| crystal | symmetry | case | method | remark | result |
|---|---|---|---|---|---|
| BSi₂As | #122 | at 3 GPa | HSE06 | - | lowest optical phonon at the zone centre (negative if imaginary) 155.6 cm⁻¹ |
| InGa₂AlSb₄ | #82 | +1% uniaxial strain along [110] | PET-MAD-S 1.6 (machine-learned potential) | - | lowest optical phonon at the zone centre (negative if imaginary) 52.54 cm⁻¹ |
| MgCd₃SSe₃ | #160 | +2% biaxial strain in the (0001) plane, other dimensions held | r2SCAN | - | lowest optical phonon at the zone centre (negative if imaginary) 31.39 cm⁻¹ |
| Swarts reagent (SbF₃) | #40 | at 2 GPa | PET-OMAD-S+D3(BJ) (machine-learned potential) | doubtful: it relaxed to a cell whose proportions differ from the given one's by over 8% | lowest optical phonon at the zone centre (negative if imaginary) 63.74 cm⁻¹ |
| Ba₂TiSnSe₆ | #225 | - | MACE-MPA-0 (machine-learned potential) | - | lowest optical phonon at the zone centre (negative if imaginary) -92.27 cm⁻¹ |
| CsAgMgTe₂ | #119 | -1.5% uniaxial strain along [100] | r2SCAN | - | lowest optical phonon at the zone centre (negative if imaginary) 43.37 cm⁻¹; mean electronic relative permittivity 5.405; long-wavelength refractive index (mean over directions) 2.325 |
| ThOsH6 | R-3m | at 4 GPa | HSE06 | - | lowest optical phonon at the zone centre (negative if imaginary) 73.46 cm⁻¹ |
| chalcopyrite BeSiAs₂ | - | - | r2SCAN | - | lowest optical phonon at the zone centre (negative if imaginary) 128.8 cm⁻¹; mean lattice thermal conductivity at 300 K 121.0 W/(m K); lattice thermal conductivity across the c axis at 300 K 118.8 W/(m K); lattice thermal conductivity along the c axis at 300 K 125.3 W/(m K); mean lattice thermal conductivity at 300 K with a single isotope of each element 122.2 W/(m K) |
| RuRh2Pt | I4/mmm | - | MACE-MPA-0 (machine-learned potential) | - | lowest optical phonon at the zone centre (negative if imaginary) 138.3 cm⁻¹ |
| Ca₄CoCuAg₂N₂ | #139 | - | r2SCAN | - | lowest optical phonon at the zone centre (negative if imaginary) 44.72 cm⁻¹ |
| W₂GaP | #99 | - | PBEsol | - | lowest optical phonon at the zone centre (negative if imaginary) 134.2 cm⁻¹ |
| NiSnF₆ | #148 | - | PBEsol | - | lowest optical phonon at the zone centre (negative if imaginary) 123.2 cm⁻¹ |
| Mo₄N₃ | #139 | - | PBEsol | - | lowest optical phonon at the zone centre (negative if imaginary) -315.8 cm⁻¹ |
| RbKTl₂In₄Te₄ | #12 | - | SevenNet-l3i5 (machine-learned potential) | - | lowest optical phonon at the zone centre (negative if imaginary) 16.95 cm⁻¹ |
| AlB₂N₃ | #186 | -1.5% biaxial strain in the (0001) plane | r2SCAN | - | lowest optical phonon at the zone centre (negative if imaginary) 126.2 cm⁻¹; mean lattice thermal conductivity at 300 K 133.8 W/(m K); lattice thermal conductivity across the c axis at 300 K 160.1 W/(m K); lattice thermal conductivity along the c axis at 300 K 81.18 W/(m K); mean lattice thermal conductivity at 300 K with a single isotope of each element 144.5 W/(m K) |
| SrCa5S6 | C2/m | - | r2SCAN | - | lowest optical phonon at the zone centre (negative if imaginary) 125.5 cm⁻¹; mean lattice thermal conductivity at 300 K 9.588 W/(m K); mean lattice thermal conductivity at 300 K with a single isotope of each element 9.859 W/(m K) |